Computed values

| crystal | system | theory | remark | defect formation energy for electrons exchanged with the electrode Fermi level, with respect to O2 molecules [eV] |
|---|---|---|---|---|
| interstitial O in a stack of a-Al2O3 between Mo(110) electrodes, O-enriched by 6.2 per nm² | d = 1.4 Å from the electrode's outermost plane, interface 1, 8.9×10¹³ cm^-2 | DFT-HSE06 | one site in one model; the defect moves or rebonds away from this site; not checked against measurements | -4.48 |